formula, case, functional, remark, distance from the attacked B to the leaving N [Å], distance from the attacked B to the molecule's S [Å], distance from the molecule's S to the transferred H [Å], distance from the leaving N to the transferred H [Å]
amorphous sp²-bonded BN, "reaction B-N + H2S → B-SH + H-N of one molecule with one B-N bond, at one 1.48 Å bond picked for a low transition state and for a low product, with the attacked B bonded to 3 N, and the leaving N to 3 B at angles of 102° and 143° to the bond, with the molecule beside it, before it reacts", r2SCAN+rVV10, the glass is a bond-switching model, 1.48, 3.94, 1.34, 5.06